Computed values

With r2SCAN meta-GGA, we obtain for the Y_{Zr}–H_{i} pair in ordered Hf0.5Zr0.5O2 (Pc) (net spin 1 μB at charge +1 and 0 μB at charge 0, in a metastable form at charge 0) (remark: the same atoms are lower as another defect; one charge would lose its carrier to a band; such values missed their lab check) an energy of the effective phonon mode at charge +1, 1D configuration coordinate for the +1/0 transition of 22 meV, an energy released on relaxing charge state 0 from the equilibrium geometry of charge state +1 to its own of 0.96 eV, a dimensionless Huang–Rhys coupling constant S for the defect relaxing in charge state 0 from its charge +1 geometry of 26, an energy of the effective phonon mode at charge 0, 1D configuration coordinate for the +1/0 transition of 31 meV and a photoluminescence linewidth at 0 K for recombination of a conduction-band electron with the defect in charge state +1 of 0.54 eV.
With r2SCAN meta-GGA, we obtain for the Sn_{Zn}–H_{i} pair in wurtzite ZnO (net spin 1 μB at charge +2 and 0 μB at charge +1) (remark: one charge is never the lowest (negative U); the pair isn't bound at some charges; such values missed their lab check) an energy of the effective phonon mode at charge +2, 1D configuration coordinate for the +2/+1 transition of 24 meV, an energy released on relaxing charge state +1 from the equilibrium geometry of charge state +2 to its own of 0.72 eV, a dimensionless Huang–Rhys coupling constant S for the defect relaxing in charge state +1 from its charge +2 geometry of 22, an energy of the effective phonon mode at charge +1, 1D configuration coordinate for the +2/+1 transition of 27 meV and a photoluminescence linewidth at 0 K for recombination of a conduction-band electron with the defect in charge state +2 of 0.38 eV.
Calculations on the point defect Fe_{Hf} in hafnon (HfSiO4) (net spin 6 μB at charge 0 and 5 μB at charge -1) with r2SCAN meta-GGA (remark: the spin is unsure; such values missed their lab check) yield an energy of the effective phonon mode at charge 0, 1D configuration coordinate for the 0/-1 transition of 31 meV, an energy released on relaxing charge state -1 from the equilibrium geometry of charge state 0 to its own of 0.35 eV, a dimensionless Huang–Rhys coupling constant S for the defect relaxing in charge state -1 from its charge 0 geometry of 4.5, an energy of the effective phonon mode at charge -1, 1D configuration coordinate for the 0/-1 transition of 38 meV and a photoluminescence linewidth at 0 K for recombination of a conduction-band electron with the defect in charge state 0 of 0.42 eV.
With HISS, we obtain for B on Ga's site next to Fe on Ga's site in wurtzite GaN (P63mc) (net spin 4 μB at charge +1 and 5 μB at charge 0) (remark: may be a broken-symmetry spin state; such values missed their lab check) an energy of the effective phonon mode at charge +1, 1D configuration coordinate for the +1/0 transition of 38 meV, an energy released on relaxing charge state 0 from the equilibrium geometry of charge state +1 to its own of 1.14 eV, a dimensionless Huang–Rhys coupling constant S for the defect relaxing in charge state 0 from its charge +1 geometry of 18, an energy of the effective phonon mode at charge 0, 1D configuration coordinate for the +1/0 transition of 59 meV and a photoluminescence linewidth at 0 K for recombination of a conduction-band electron with the defect in charge state +1 of 0.33 eV.
With r2SCAN meta-GGA, we obtain for the point defect Cd_{In} in bixbyite In2O3 (Ia-3) (on the In site with 6 O neighbours at a mean 2.19 Å, net spin 1 μB at charge 0 and 0 μB at charge -1) (remark: such values missed their lab check) an energy of the effective phonon mode at charge 0, 1D configuration coordinate for the 0/-1 transition of 34 meV, an energy released on relaxing charge state -1 from the equilibrium geometry of charge state 0 to its own of 0.52 eV, a dimensionless Huang–Rhys coupling constant S for the defect relaxing in charge state -1 from its charge 0 geometry of 11, an energy of the effective phonon mode at charge -1, 1D configuration coordinate for the 0/-1 transition of 37 meV and a photoluminescence linewidth at 0 K for recombination of a conduction-band electron with the defect in charge state 0 of 0.40 eV.
Calculations on O on Si's site in diamond cubic Si (Fd-3m) (net spin 1 μB at charge +1 and 0 μB at charge 0) with DD-r²SCAN (remark: it has rearranged away from the named sites; a lower electronic state was found; such values missed their lab check) yield an energy of the effective phonon mode at charge +1, 1D configuration coordinate for the +1/0 transition of 16 meV, an energy released on relaxing charge state 0 from the equilibrium geometry of charge state +1 to its own of 0.30 eV, a dimensionless Huang–Rhys coupling constant S for the defect relaxing in charge state 0 from its charge +1 geometry of 25, an energy of the effective phonon mode at charge 0, 1D configuration coordinate for the +1/0 transition of 12 meV and a photoluminescence linewidth at 0 K for recombination of a conduction-band electron with the defect in charge state +1 of 0.10 eV.